Simulation summary

free-standing wz-GaN(0001) (bulk space group P6_3mc, thickness of 7 cation layers), 2×2 supercell, 3 × (OH⁻ on the +P face, H⁺ on the −P face), 1 Al_Ga per 35 Å² cell in the outermost −P cation layer
functional: PBEsol on r2SCAN+rVV10 geometries
remark: not checked against measurements
solution energy (taking up wurtzite AlN and giving off wurtzite GaN): 0.050 eV per Al

a free-standing (0001) film of 6 cation layers cut from hexagonal (P-3m1) La2O3, indexed on a 3.9 × 3.9 × 6.1 Å cell, 2×2 cell, bare, doped with 1 Al for La per 53 Å² cell, dopants in the second cation layer
functional: r2SCAN on r2SCAN+rVV10 geometries
remark: not checked against measurements
solution energy (taking up corundum and giving off hexagonal La2O3): 1.118 eV per Al
change in vacuum-level offset upon doping (face nearer the dopants minus far face): 0.61 eV

free-standing (101) slab of tetragonal (P42/nmc) ZrO2 with 6 cation layers, indexed on a 3.6 × 3.6 × 5.2 Å cell, with 2 H2O taken up on each face, doped with 2 Al for Zr and 1 O vacancy per 45 Å² cell, dopants in the second cation layer
functional: one-shot HSE06 on r2SCAN+rVV10 orbitals and geometries
remark: not checked against measurements; includes a lasting rearrangement of the host
solution energy relative to corundum and monoclinic ZrO2: 0.793 eV per Al